As measured, ScYO3 (amorphous) has a band gap of 6.0 eV (film). When a Ti_{Sc} center (site 2 of 2) in rhombohedral ScYO₃ (R3) (1 of 8 replaced) is calculated with DFT-HSE06, the calculated widest gap near the Fermi level is 3.172 eV, the calculated gap between filled and empty levels is 2.711 eV, the net spin moment of the cell is 1 μB and the largest spin moment on one atom is 0.739 μB. In the lab, Ga0.2Al0.8Sb (alloy, F-43m) shows a band gap of 1.49 eV (300 K, cast ingot, p-type 8.6e17 to 2.8e18 cm-3, optical). When a neutral V_{Sb} center (next to 3 Al and 1 Ga) in tetragonal ordered Ga₀.₂Al₀.₈Sb (I4̄) (cell size N_atoms = 30) is calculated with DFT-HSE06, the calculated widest gap near the Fermi level is 0.445 eV and the calculated gap between filled and empty levels is 0.000 eV.